Calculated properties

According to LAK on r2SCAN geometries, a Zn atom (bonded to 4 O; 3.37 Å from the defect) at an O vacancy (charge 0; the missing O was bonded to 1 Ga and 3 Zn; nearest metals Zn at 1.4 Å, Ga at 1.7 Å, Zn at 1.9 Å, Zn at 2.4 Å and Zn at 3.4 Å) in amorphous Ga-Zn oxide (Ga:Zn = 1:2) (remark: such values missed their lab check; a learned potential made the glass) has a quadrupole coupling C_Q of ⁶⁷Zn of -13.6 MHz.
At the LAK on r2SCAN geometries level, a Zn atom (bonded to 4 O; 3.33 Å from the defect) at an O vacancy (charge +2; the missing O was bonded to 2 Ga and 1 Zn; nearest metals Ga at 1.9 Å, Zn at 2.2 Å, Zn at 3.3 Å, Zn at 3.5 Å and Zn at 3.5 Å) in a-GaZnO (Ga:Zn = 1:5) (remark: such values missed their lab check; a learned potential made the glass; includes a lasting rearrangement of the glass) shows a quadrupole coupling C_Q of ⁶⁷Zn of 11.3 MHz.